Calculated properties

NbNiSe3 [P21/m]; r2SCAN+rVV10; shear modulus G 22.5 GPa; elastic modulus 56.1 GPa; Poisson's ratio σ 0.25; ρ 6.02 g cm⁻³; modulus of hydrostatic compression 30.4 GPa; AU 2.7
La5NiRe3O16 [P-1]; r2SCAN+U; principal EFG component Vzz at the Ni site 2.61 ×10²¹ V/m²; nickel electric field gradient (EFG) asymmetry parameter 0.08; absolute value of eQV_zz/h at the nickel nucleus 10.2 MHz; highest nuclear quadrupole resonance frequency of nickel 5.12 MHz
K2UO2Se2 [C2/m]; r2SCAN shifted to the HSE06 gap; refractive index in the long-wavelength limit 2.17; high-frequency dielectric constant 4.72; refractive index at 589 nm 2.52; long-wavelength Δn 0.465; optical birefringence at 589 nm 0.957; energy at which direct absorption first reaches 1 per micrometre 2.32 eV
BaGeTeO6 [P312]; DFT-r2SCAN; per-atom electron population of the occupied Ba(5p) states 5.9; occupied Ba 5p band centre relative to the VBM -9.59 eV; per-atom electron population of the occupied Ge(4s) states 0.6; occupied Ge 4s band centre relative to the VBM -6.94 eV; per-atom electron population of the occupied Ge(4p) states 0.9; occupied Ge 4p band centre relative to the VBM -3.87 eV